{"compound": "hexagonal GeSb4Te7", "space_group": "#164", "system": "-2% biaxial strain in the (0001) plane", "method": "PBE0@PBE", "remark": "doubtful: the step to a band edge, which was taken from another method's bands, may not hold here", "calculated electronic band gap [eV]": 0.86, "measured": "GeSb4Te7 (amorphous): optical gap = 0.5 eV (film, optical transmission)"}
{"compound": "CuPt-ordered InGaSb2", "space_group": "R3m", "method": "WC", "frequency of the lowest Γ-point optical mode (negative values denote imaginary frequencies) [cm-1]": 34.33}